Simulation summary

| Formula | Space group | System | Theory | Result | experiment |
|---|---|---|---|---|---|
| Nb<sub>7</sub>Co | Im-3m, cubic | - | PBEsol+DMFT | largest lasting moment of a d shell in the paramagnet 0.396 μB; largest instantaneous moment of a d shell 1.746 μB; mass enhancement of the quasiparticles 1.244 | - |
| HgPb<sub>4</sub>Se<sub>4</sub>Te | I4mm, tetragonal | - | r2SCAN meta-GGA | volume 30 Å³ per atom | - |
| CGe<sub>13</sub>Si<sub>2</sub> | P3m1, trigonal | - | r2SCAN meta-GGA | energy of formation 0.2 eV per atom | - |
| C8H4N2S2 | P21/c | at 6 GPa | r2SCAN+D3(BJ) | mean electron mass 3.36 electron masses | - |
| ordered Cd<sub>0.6</sub>Hg<sub>0.4</sub>S | Imm2, orthorhombic | biaxial ε<sub>∥</sub> = -0.75%, (001) plane | DFT (PBEsol) | volume 25 Å³ per atom | - |
| Ag<sub>2</sub>HfSe<sub>3</sub> | C2/m, monoclinic | pressure: 3 GPa | r2SCAN meta-GGA | hole mass (harmonic mean over directions) 0.756 m_e | - |
| Zr<sub>4</sub>S<sub>2</sub>Se<sub>5</sub>Te | P3m1, trigonal | biaxial ε<sub>∥</sub> = +0.75%, (0001) plane | DFT-LDA | density of states within about 0.4 eV of the Fermi level 0.253 states/eV per atom | - |
| chalcopyrite copper indium disulfide | I-42d, tetragonal | pressure: 3 GPa | HSE06 hybrid DFT | calculated band gap 1.4 eV | CuInS2 (I-42d) at ambient pressure: band gap 1.55 eV (bulk) |